Computed values

| crystal | symmetry | case | functional | remark | result |
|---|---|---|---|---|---|
| a-In–Ga–Zn–O with cation ratio In:Ga:Zn = 2:1:2 | - | O atom (bonded to 1 In, 1 Ga and 2 Zn; 2.77 Å from the defect) at an O vacancy holding one H (charge +1; as H on metal; the missing O was bonded to 1 In, 1 Ga and 1 Zn; nearest metals Ga at 1.6 Å, Zn at 2.0 Å, In at 2.4 Å, Zn at 3.5 Å and Zn at 3.7 Å) | LAK on r²SCAN geometries | such values missed their lab check; a learned potential made the glass | ¹⁷O QCC (C_Q) 1.81 MHz |
| amorphous SiO2 with 4.1 OH per nm² | - | band of the antisymmetric C-H stretch of CH3 bonded to N (the lower in wavenumber of 2 such; 4 modes per cell) at the reacting site before the step O-H* + O-Hf(C5H5)(NMe2)2* → (O)2Hf(C5H5)(NMe2)* + HNMe2 (earlier: HfCp(NMe2)3 binds at O-H and loses NMe2 as HNMe2), 1.5 nm² cell | r²SCAN+rVV10 | not checked against measurements; one small patch, and a learned potential made the glass | out-of-plane IR intensity per cell 65 km/mol |
| gas-phase conversion of MoCl$_4$ to Mo(NH$_2$NH)Cl$_3$ via protonolysis by N$_2$H$_4$ with release of HCl | - | - | ωB97X-D3(BJ) | - | S(TS) − S(separated reactants) at 298 K and 1 bar on the triplet path -165.7 J/(mol K); ΔE$_{ZPE}$ (triplet TS minus separated reactants) -4.7 kJ mol⁻¹ |
| M-phase (P21/c) Hf$_{0.5}$Zr$_{0.5}$O$_2$ (110) film with 5 layers of metal ions and vacuum on both sides | - | Hf and Zr in alternate planes, bare | r²SCAN on r²SCAN+rVV10 geometries | not checked against measurements | surface energy σ (mean of both faces) 1.77 J m⁻²; energy with respect to the bulk monoclinic (P21/c) phase 842.8 meV per cation; ΔE$_{bulk}$ of the parent phase relative to the m-phase (P21/c) 0.3 meV per cation; unsigned vacuum potential jump ΔV$_{vac}$ between opposite faces 0.10 eV |
| cubic hafnium(III) nitride | Fm-3m | manganese at the hafnium position | optB86b-vdW on r²SCAN geometries | not checked against measurements | heat of solution of manganese (references: bulk Mn and bulk Hf) 2.85 eV |
| hydroxylated (0001) face of hexagonal-phase La$_2$O$_3$ in a rearranged configuration with OH, after adsorbing 6.7 molecules of HCl per square nanometer | - | 1.20 nm² cell | HSE06//r²SCAN+rVV10 | a rebuilt layer, which a real surface needn't reach | vacuum potential energy step change from the unmodified surface, relative to the deep-slab potential 1.64 eV |
| the gas-phase reaction AlH2(SiMe3) → AlH2 + SiMe3 | - | - | a collision-limit estimate on CCSD(T)//PBE0-D3(BJ) | not checked against measurements | upper-limit estimate of log10(k$_∞$ / s⁻¹) at T = 200 °C -14.0; upper-limit estimate of log10(k$_∞$ / s⁻¹) at T = 300 °C -8.6; upper-limit estimate of log10(k$_∞$ / s⁻¹) at T = 400 °C -4.7 |
| hydroxylated anatase TiO2(001), with 4.7 terminal OH per nm² | - | reaction O-H* + (O)2Ti(OiPr)2* → (O)3Ti(OiPr)* + iPrOH (later ligand exchange; following O-H* + Ti(OiPr)4 → O-Ti(OiPr)3* + iPrOH and then O-H* + O-Ti(OiPr)3* → (O)2Ti(OiPr)2* + iPrOH; the grafted Ti is bonded to two O of the surface), 1.28 nm² cell | ωB97M-V//r²SCAN+rVV10 | r2SCAN+rVV10 missed its lab check on barriers; may be largely strain | reaction barrier 0.49 eV; ΔE‡_rev (adsorbed products) 0.12 eV; overall activation energy, largest rise from any state to a later one, with desorption included 1.02 eV |
| CH3CH2CH2CH3 adsorbed on Si-terminated ZrSi2(021) (axes c < a < b) | - | - | rev-vdW-DF2 | this method missed its lab check | adsorption energy E$_{ads}$ (negative = bound) -0.36 eV; E$_{form}$ using CH$_4$ gas and H$_2$ gas as references 1.59 eV |
| a-In–Ga–Zn–O with cation ratio In:Ga:Zn = 3:1:2 | - | O atom (bonded to 4 In; 2.76 Å from the defect) at an O vacancy holding one H (charge +1; as H on metal; the missing O was bonded to 2 In, 1 Ga and 1 Zn; nearest metals Zn at 2.0 Å, In at 2.1 Å, Ga at 2.3 Å, In at 2.5 Å and Zn at 3.2 Å) | r²SCAN | such values missed their lab check; a learned potential made the glass | ¹⁷O QCC (C_Q) 3.93 MHz; η$_Q$ 0.47 |
| Pca2_1 HfO$_2$ with 12.5 cat.% Y clustered on adjacent cation sites and compensating V_O on 3.12% of O sites | - | stress-free, Hf28Y4O62 cell | HSE | not checked against measurements | mean electronic dielectric constant 4.29 |
| gas-phase dissociative electron attachment e⁻ + α-terpinene → C7H9 (SMILES CC1=CC=[C]CC1) + iPr⁻ | - | parent molecule: 1-isopropyl-4-methyl-1,3-cyclohexadiene | CCSD(T)//ωB97X-D3(BJ) | not checked against measurements | thermochemical threshold E$_{th}$(0 K) 4.51 eV |
| gas-phase dissociation HfF3(NMe2) → HfF2(NMe2) + F | - | - | PBE0-D3(BJ)//ωB97X-D3(BJ) | not checked against measurements | BDE at 0 K 6.70 eV |
| transfer of one H atom from adsorbed Cp to the Al-terminated Al$_3$Ti(110) surface to leave adsorbed cyclo[CCHCHCHCH] | - | - | optB88-vdW//rev-vdW-DF2 | the same calculation in rev-vdW-DF2 missed its lab check | reaction barrier measured from the adsorbed reactant 1.10 eV |
| iodine incorporated at one Si lattice site 4.2 Å beneath the TaSi$_2$(10-12) surface (Si-terminated) | - | - | RPBE on rescaled rev-vdW-DF2 geometries | the same calculation in rev-vdW-DF2 missed its lab check on pure metals | substitution energy of I for Si (I referenced to gas-phase HI minus ½ H$_2$, Si to solid Si) 4.33 eV |
| the aqueous conversion of [WO(O2)(OH)2(H2O)2] (distorted pentagonal bipyramidal, singlet, ligand bound by 2 O) to [WO(O2)(OH)2] (square pyramidal, singlet, ligand bound by 2 O) | - | balanced by liquid water; ligand, in any protonation state: peroxide | LC-ωPBE-D3(BJ)/SMD//B3LYP-D4 with no outer waters | not checked against measurements | change in standard Gibbs free energy at 25 °C 4.9 kJ mol⁻¹ |
| ilmenite silver bismuthate | - | r2SCAN structure | LAK | its Fermi surface is small, so slight doping could change this greatly | G/A (ballistic) across (0001) 0.0354 ×10¹⁵ S/m²; G/A (ballistic) across (10-10) 0.0318 ×10¹⁵ S/m²; G/A (ballistic) across (11-20) 0.0318 ×10¹⁵ S/m²; G/A (ballistic) across (10-11) 0.0327 ×10¹⁵ S/m² |
| gaseous Rh(hfac) | - | name: (hexafluoroacetylacetonato)rhodium | ωB97M-V//ωB97X-D3(BJ) | spin-contaminated | Rh(4d) character of the attached electron's orbital at the anion's equilibrium geometry 86 %; Rh(5s) character of the attached electron's orbital at the anion's equilibrium geometry 11 %; RMS radius of the excess-electron orbital in the relaxed anion 1.2 Å |
| decomposition of adsorbed TiI3 to adsorbed TiI2 and adsorbed I on silicon-terminated TiSi(210) (indexed with b < c < a) | - | - | rev-vdW-DF2 | this method puts whole depositions too far uphill | reaction energy at infinite separation of the adsorbed species 0.55 eV |
| a-InGaO (In:Ga = 1:1) | - | Ga atom (bonded to 4 O at 1.81 to 1.87 Å), defect-free, quenched sample 4 | HSE06 on r²SCAN geometries | such values missed their lab check; a learned potential made the glass | C_Q(⁷¹Ga) -12.6 MHz |
| amorphous HfO2 with 6.7 OH per nm² | - | reaction O-[C5H13O2Si]* + Hf(NEtMe)4 → O-Hf(NEtMe)3* + [C5H13O2Si]NEtMe* (Hf(NEtMe)4 = tetrakis(ethylmethylamido)hafnium) at a full inhibitor layer of trimethoxy(propyl)silane (bound by Si(nPr)(OMe)3 + H* → SiC5H13O2* + CH4O; 2.5 per nm²), less one molecule per cell,, 1.19 nm² cell | r²SCAN+rVV10 | not checked against measurements; an unconfirmed saddle; crowded by its periodic images; one patch of a glass that a learned potential made | activation energy from the adsorbed state 1.78 eV |
| layered hexagonal AlN alloyed with Ca and Ti (25% and 25% of the cation sublattice, respectively), flat layers imposed | - | stress-free, one quasi-random Al24Ca12Ti12N48 cell | r²SCAN+rVV10 | not checked against measurements | lattice constant a 3.505 Å; cell length c 4.385 Å |
| wz-Al$_{0.67}$Sc$_{0.33}$N with a cation-site Lu concentration of 12.5% | - | stress-free, one quasi-random Al26Sc16Lu6N48 cell, uniform polarization reversal through the layered hexagonal structure | LDA | not checked against measurements | polarization switching barrier 34.9 meV per formula unit; E$_{reversed}$ − E$_{initial}$ (dopants fixed in place) 4.8 meV per formula unit; spontaneous polarization P$_s$ (half the switched charge along c) 88.6 μC/cm² |
| H atom transfer from adsorbed AlH(CH$_3$)I to the Al-terminated θ-CuAl$_2$(001) surface, leaving Al(CH$_3$)I* | - | - | harmonic transition-state theory on rev-vdW-DF2 | this method missed its lab check on barriers | log10 of the rate constant of the forward reaction in s⁻¹ at 200 °C 8.4; log10 of the rate constant of the forward reaction in s⁻¹ at 300 °C 9.2; log10 of the rate constant of the forward reaction in s⁻¹ at 400 °C 9.8; log10(k$_{rev}$/s⁻¹) at 300 °C, per site at unit coverages 10.7; common logarithm of the reaction probability per molecule striking the surface from the gas at 300 °C 0.0 |
| the reaction SiCl* + H* → HCl* + Si* on W(110) | - | - | r²SCAN+rVV10//rev-vdW-DF2 | not checked against measurements | reaction energy at infinite separation of the adsorbed species 1.86 eV |
| the aqueous equilibrium [Zr(OH)4(H2O)2] + C3H7NO2 ⇌ [Zr(C3H6NO2)(OH)3(H2O)] + 2 H2O | - | ligand, in any protonation state: L-alaninate | ωB97M-V/SMD//B3LYP-D4 with no outer waters | not checked against measurements, and ωB97M-V/SMD's mean absolute error on binding constants is 8.1 log units | logarithm of the equilibrium constant (log_10 K) at 25 °C 6.6; standard Gibbs free energy of reaction at 25 °C -37.9 kJ mol⁻¹ |
| 5-atom molybdenum cluster supported on clean CoSi$_2$(111) with Si-Co-Si trilayer termination | - | lowest form found, unreacted with the surface | RPBE | the same calculation in r2SCAN+rVV10 missed its lab check; a much lower form may have been missed; a larger cell may hold a lower, longer shape; rests on an intact structure that is metastable against reacting with the surface; a cluster reacted with the surface in this method; the flat form isn't level | reaction energy for dissociation into adsorbed fragments of 3 and 2 atoms 1.23 eV |
| hexagonal PtLi$_2$ | P6/mmm | - | r²SCAN (VASP) | not checked against measurements; the lattice has imaginary phonons at 295 K in one or more functionals | ρ₀λ product along a (constant mean free path approximation) 26.2 ×10⁻¹⁶ Ω m²; ρλ along the c axis at constant λ 6.72 ×10⁻¹⁶ Ω m²; direction-averaged ρ₀λ product (constant mean free path approximation) 13.3 ×10⁻¹⁶ Ω m² |
| CHCHC* on O-precovered Rh(211), 5.6 O nm⁻² | - | 1.07 nm² cell | rev-vdW-DF2 | the search may have missed a lower arrangement of the layer | shortest adsorbate-to-substrate C–Rh bond distance 1.96 Å; maximum C-C bond length within the adsorbate 1.44 Å; r(C–H) within the adsorbate 1.10 Å |
| InAs (space group F-43m) doped with 2.8×10²⁰ cm⁻³ Zn occupying 1.56% of the In sublattice | - | periodic array of neutral dopants, at the undoped r2SCAN+rVV10 lattice, no spin-orbit coupling | TASK on r²SCAN geometries | not checked against measurements | shift of the valence band maximum on doping, referenced to the host atomic cores 0.034 eV; VBM spectral weight 99 %; Zn contribution to the valence band maximum 0.9 %; doping-induced conduction band edge shift (aligned at the host cores) 0.030 eV; unfolded spectral weight of the conduction band minimum 100 %; fraction of the conduction band edge state on zinc 0.6 % |
| a-In–Ga–Zn–O with cation ratio In:Ga:Zn = 1:2:1 | - | O atom (bonded to 1 In, 1 Ga and 2 Zn at 1.88 to 2.39 Å), defect-free, quenched sample 2 | r²SCAN with semicore states | such values missed their lab check; a learned potential made the glass; the sign means little, as η is near 1 | ¹⁷O QCC (C_Q) 2.16 MHz |
| zincblende gallium monophosphide | - | carbon at the gallium position, charge -1, C relaxed off the site, no free-carrier scattering, 1e20 defects/cm³, 300 K, relaxation-time approximation | HSE06 (partly with r²SCAN force constants) + T-matrix and Boltzmann transport | the same calculation in r2SCAN missed its lab check on dopants that give free carriers; the defect's scattering is probably a little low; from a small supercell, whose images affect the defect strongly | frequency below which phonons carry 50% of the heat 1.5 THz; mean free path below which phonons carry 50% of the heat 620 nm |